Calculated properties

When CaPd6Al4 (space group P-6m2) is calculated with r²SCAN, the CIELAB lightness L* is 78, the CIE a* is 2, the color parameter b* is 4 and the C*$_{ab}$ is 5.
When La2Rh3Ir2B4 (space group Fmmm) is calculated with r²SCAN, the CIELAB lightness L* is 74, the CIE a* is 3, the color parameter b* is 5 and the C*$_{ab}$ is 6.
We ran r²SCAN on Ta$_2$V$_4$Si$_3$C$_3$ (space group No. 15) and found that its CIELAB lightness L* is 74, its CIE a* is 0.00, its color parameter b* is 2 and its C*$_{ab}$ is 3.
When MnPt$_5$Cu$_2$ (space group No. 139) is calculated with r²SCAN, the CIELAB lightness L* is 84, the CIE a* is 1, the color parameter b* is 3 and the C*$_{ab}$ is 3.